DFT results

[HSE06] monoclinic hafnium oxide, fluorine–niobium complex (FO–NbHf), charge -1, spin 1/2, on the O site with 3 Hf at a mean 2.08 Å, about C1 symmetry, nucleus: Hf with 7 O at 2.01 to 2.29 Å, 4.01 Å from the atom with the most spin (remark: this charge is never the stable one): integrated spin magnetization in the atom's Voronoi volume = 0.004 electrons, atomic d spin population ρd (PAW sphere) = 0.004 electrons
[HSE06] 4H-silicon carbide, arsenic on the silicon site next to vanadium on the silicon site, 4H polytype, charge +1, spin 1/2, on the hexagonal site of Si and the quasi-cubic site of Si, about Cs symmetry, nucleus: V with 4 C at 1.94 to 2.02 Å, part of the defect and with the most spin: integrated spin magnetization in the atom's Voronoi volume = 1.012 electrons, s-orbital spin population in the atom's PAW sphere = 0.009 electrons, atomic d spin population ρd (PAW sphere) = 0.985 electrons